Simulation summary

Task: estimate the HSE06-D3(BJ)//r²SCAN+rVV10 result for the etch step (*O)2SiF2 + HF(g) + HF(g) → (*O)SiF3 + *OH + HF(g) (HF breaking the Si-O back bond, with a second HF as the proton's relay; once the site has reacted with 1 HF) on amorphous SiO₂ with a surface concentration of 1.4 free –OH sites/nm² (fourfold-coordinated Si, initially 1.58/1.58 Å from its F neighbors and 1.59/1.60 Å from its O neighbors, 1.60 Å bond dissociates, 1.45 nm² simulation cell) (remark: r2SCAN+rVV10 missed its lab check on barriers; one patch of a glass that a learned potential made; one site of one small amorphous model; the surface is metastable, as it has a lower form).
Answer: E_TS (relative to separated reactants) -0.12 eV and activation energy of the reverse reaction starting from the adsorbed products 0.67 eV

Task: estimate the r²SCAN+rVV10 result for the reaction HfCp(NMe2)3 → C11H22HfN3* + H* (by C-H scission; HfCp(NMe2)3 = (cyclopentadienyl)tris(dimethylamido)hafnium) at a full inhibitor layer of 1,3-dimethylimidazol-2-ylidene (bound by IMe → C5H7N2* + ½ H2; 3.4 per nm²) on clean (111) surface of copper (in-plane cell area 1.48 nm²) (remark: not checked against measurements; the inhibitors move aside, over an unknown barrier).
Answer: apparent activation energy relative to the separated reactants 0.99 eV, activation energy E_a referenced to the adsorbed state 1.82 eV and TS energy on the inhibited surface relative to that on the uninhibited surface, each at its best site 1.64 eV

Task: estimate the optB88-vdW//r²SCAN+rVV10 result for the reaction MoCp2H2 → MoH(C5H5)2* + H* (MoCp2H2 = bis(cyclopentadienyl)dihydridomolybdenum) at a full inhibitor layer of bis(dimethylamino)dimethylsilane (bound by SiMe2(NMe2)2 → SiC4H12N* + C2H6N*; 1.3 per nm²) on clean (110) surface of tungsten (in-plane cell area 1.48 nm²) (remark: not checked against measurements; the inhibitors move aside, over an unknown barrier; the top may be a constrained point on the way into the layer).
Answer: apparent activation energy relative to the separated reactants 1.64 eV and TS energy on the inhibited surface relative to that on the uninhibited surface, each at its best site 5.91 eV

Q: What does rev-vdW-DF2//r²SCAN+rVV10 give for the reaction HfCl4 → HfCl3* + Cl* at a full inhibitor layer of (dimethylamino)trimethylsilane (bound by SiMe3(NMe2) → SiC5H14N* + ½ H2; 2.0 per nm²) on clean (110) surface of molybdenum (in-plane cell area 1.54 nm²) (remark: not checked against measurements; other bonds change too; the inhibitors move aside, over an unknown barrier; the top may be a constrained point on the way into the layer)?
A: The apparent activation energy relative to the separated reactants is -0.11 eV and the TS energy on the inhibited surface relative to that on the uninhibited surface, each at its best site is 2.73 eV.

Q: What does ωB97M-V//r²SCAN+rVV10 give for the reaction [C2H3O2]* + Hf(NEtMe)4 → NEtMe* + [C2H3O2]Hf(NEtMe)3 (Hf(NEtMe)4 = tetrakis(ethylmethylamido)hafnium) at a full inhibitor layer of acetic acid (bound by AcOH + NH2* → C2H3O2* + NH3; 4.3 per nm²) on a-Si₃N₄ surface bearing 4.3 NH₂ groups and 4.3 NH groups per nm² (in-plane cell area 1.16 nm²) (remark: not checked against measurements; from a constrained structure, not a true saddle; its edge-sharing tetrahedra may be unusually reactive; one patch of a glass that a learned potential made; the slab has a lower form)?
A: The apparent activation energy relative to the separated reactants is 1.27 eV.

Q: What does HSE06-D3(BJ)//r²SCAN+rVV10 give for the reaction [C4H10O3P]H* + Hf(NEtMe)4 → [C4H10O3P]Hf(NEtMe)3* + HNEtMe (Hf(NEtMe)4 = tetrakis(ethylmethylamido)hafnium) at a full inhibitor layer of butylphosphonic acid (bound by BuPO3H2 + OH* → PC4H10O3* + H2O; 3.3 per nm²) on amorphous HfO2 with 6.7 OH per nm² (1.19 nm² cell) (remark: not checked against measurements; from a constrained structure, not a true saddle; one patch of a glass that a learned potential made)?
A: The apparent activation energy relative to the separated reactants is -0.29 eV and the activation energy E_a referenced to the adsorbed state is 0.53 eV.

Task: estimate the r²SCAN+rVV10 result for the reaction [C6H6N]* + Zr(NMe2)4 → NMe2* + [C6H6N]Zr(NMe2)3 (Zr(NMe2)4 = tetrakis(dimethylamido)zirconium) at a full inhibitor layer of aniline (bound by aniline → C6H6N* + ½ H2; 4.5 per nm²) on clean (100) surface of TiN (in-plane cell area 1.78 nm²) (remark: not checked against measurements; from a constrained structure, not a true saddle).
Answer: apparent activation energy relative to the separated reactants 3.32 eV

Task: estimate the r²SCAN on r²SCAN+rVV10 geometries result for the reaction Si-N + HF → Si-F + H-N of one molecule with one Si-N bond in vitreous Si₄O₅N₂ (one bond selected for low E_TS, r = 1.62 Å, CN(attacked Si) = 4 N, CN(leaving N) = 2 Si, θ(Si–N–Si) = 142°) (remark: barely checked against measurements; a learned potential made the glass; probably about 0.2 eV too low, to judge by coupled cluster on molecules; the attacked bond doesn't fully break).
Answer: transition state energy E_TS (referenced to the free gas and pristine glass) -0.18 eV and transition-state energy above the molecule's lowest state beside the bond 0.24 eV

Q: What does rev-vdW-DF2//r²SCAN+rVV10 give for the reaction [CH3S]* + MoO2Cl2 → Cl* + [CH3S]MoO2Cl at a full inhibitor layer of methanethiol (bound by MeSH + OH* → CH3S* + H2O; 4.5 per nm²), less one molecule per cell, on amorphous Al₂O₃ film surface with an areal OH density of 7.2/nm² (in-plane cell area 1.11 nm²) (remark: not checked against measurements; one patch of a glass that a learned potential made; the slab has a lower form)?
A: The apparent activation energy relative to the separated reactants is -0.30 eV, the activation energy E_a referenced to the adsorbed state is 0.90 eV, the ΔE, separated reactants → adsorbed products is -1.05 eV and the ΔE, separated reactants → separated products is -0.31 eV.

Q: What does optB88-vdW//r²SCAN+rVV10 give for the reaction Ru(PhEt)(Et-chd) → Ru(PhEt)* + Et-chd* (Ru(PhEt)(Et-chd) = (1-ethyl-1,4-cyclohexadiene)(ethylbenzene)ruthenium) at a full inhibitor layer of butylphosphonic acid (bound by BuPO3H2 → PC4H10O3* + ½ H2; 5.7 per nm²), less one molecule per cell, on bare Ru(0001) (1.57 nm² cell) (remark: not checked against measurements; from a constrained structure, not a true saddle; its electronic state is in doubt; the inhibitors move aside, over an unknown barrier; the reference layer relaxed to a lower form)?
A: The apparent activation energy relative to the separated reactants is 7.10 eV, the activation energy E_a referenced to the adsorbed state is 8.11 eV and the TS energy on the inhibited surface relative to that on the uninhibited surface, each at its best site is 8.92 eV.

Q: What does optB88-vdW//r²SCAN+rVV10 give for the reaction Hf(NMe2)4 → C8H23HfN4* + H* (by C-H scission; Hf(NMe2)4 = tetrakis(dimethylamido)hafnium) at a full inhibitor layer of aniline (bound by aniline → C6H6N* + ½ H2; 4.3 per nm²), less one molecule per cell, on clean (110) surface of NiAl (in-plane cell area 0.92 nm²) (remark: not checked against measurements)?
A: The apparent activation energy relative to the separated reactants is 0.43 eV and the TS energy on the inhibited surface relative to that on the uninhibited surface, each at its best site is 1.66 eV.

Task: estimate the HSE06-D3(BJ)//r²SCAN+rVV10 result for the reaction O-[C6H11]* + Ru(EtCp)2 → O-Ru(EtCp)* + [C6H11]EtCp (Ru(EtCp)2 = bis(ethylcyclopentadienyl)ruthenium) at a full inhibitor layer of 3-hexyne (bound by hexyne + H* → C6H11*; 2.7 per nm²), less one molecule per cell, on amorphous TiO₂ film surface with an areal OH density of 4.1/nm² (in-plane cell area 1.46 nm²) (remark: not checked against measurements; an unconfirmed saddle; one patch of a glass that a learned potential made).
Answer: apparent activation energy relative to the separated reactants 1.52 eV and activation energy E_a referenced to the adsorbed state 2.70 eV

Task: estimate the rev-vdW-DF2 on r²SCAN+rVV10 geometries result for the reaction Si-H + H2S → Si-SH + H2 of one molecule with one Si-H bond in non-crystalline SiCN hydrogenated to 39 at.% H (cell formula Si₃₆N₂₂C₂₈H₅₄) (typical-bond average, N = 3) (remark: barely checked against measurements; the glass is a bond-switching model; probably about 0.2 eV too low, to judge by coupled cluster on molecules).
Answer: transition state energy E_TS (referenced to the free gas and pristine glass) 1.71 eV and transition-state energy above the molecule's lowest state beside the bond 2.09 eV